RPBE ΔSCF on r2SCAN+rVV10 geometries predicts that a surface Pd atom (bonded to H and 9 Pd, and to Si of the adsorbate; 0.1 Å above the adsorbate-free surface's top heavy atom) beside reacted SiH2Cl2 (split into Cl2Si (on Pd) and 2 × H (on Pd)) on bare Pd(111) slab (coverage 0.95 per nm²) (remark: its lab check passed, but had no case like this; other products may be lower) has an E_B(Pd 3d5/2) (E_F = 0, calibrated to one experimental line) of 336.01 eV and a Pd 3d5/2 binding energy shift relative to the substrate peak of 0.93 eV.